## clean (110) surface of GaAs, surface Ga atom (bonded to 3 As, and to Si of the adsorbate; 0.2 Å below the adsorbate-free surface's top heavy atom) beside the adsorbed product of the step Si2Cl6 → SiCl3* + SiCl3* (SiCl3 = trichlorosilyl), θ = 0.74 nm⁻²
r²SCAN ΔSCF on r²SCAN+rVV10 geometries results
remark: its lab check passed, but had no case like this; the product may have lower forms
ΔBE(Ga 2p3/2) vs. the substrate peak: 0.04 eV
ΔBE_initial(Ga 2p3/2) vs. substrate peak: -0.06 eV
Ga 2p3/2 XPS shift due to final-state effects, measured from the substrate's own peak: 0.10 eV

## hydroxylated β-Ga₂O₃(010) surface with 5.8 terminal and 5.8 bridging OH groups per nm², surface Ga atom (bonded to 5 O, and to Br of the adsorbate; 1.7 Å below the adsorbate-free surface's top heavy atom) beside reacted HBr (split into Br (on Ga) and H (on O)), θ = 0.73 nm⁻²
HSE06 ΔSCF on r²SCAN+rVV10 geometries results
remark: its lab check passed, but had no case like this; other products may be lower
ΔBE(Ga 2p3/2) vs. the substrate peak: 0.00 eV

## amorphous InGaZnO₄ with 6.9 OH groups/nm², surface Ga atom (bonded to 5 O; 4.4 Å below the adsorbate-free surface's top heavy atom) beside intact adsorbed Pt(MeCp)Me3, θ = 0.86 nm⁻²
PBEsol ΔSCF on r²SCAN+rVV10 geometries results
remark: its lab check passed, but had no case like this; one small patch, and a learned potential made the glass; the surface is metastable, as it has a lower form; partly dissociated, with a bond stretched by over 18%; a bond of the surface opens
ΔBE(Ga 2p3/2) vs. the substrate peak: 0.29 eV